r2SCAN on r2SCAN+rVV10 geometries run on α-cristobalite SiO₂(101) surface with 2.4 OSi(CH3)3 and 2.4 OH groups per nm², C atom (in C4F6; bonded to 2 C and F) of reacted hexafluorobutadiene (turned into C5H3F6 (with CH3 from the slab, on Si)), surface concentration Γ = 0.61 nm⁻² (remark: one of several forms of this termination; other products may be lower) finished: Bader charge on C in the ground state = 0.79 e, Bader charge on C in the core-hole state, including the charge of the hole = -0.48 e, adsorbate Bader electron gain in the core-hole state (overstates charge transfer) = 0.20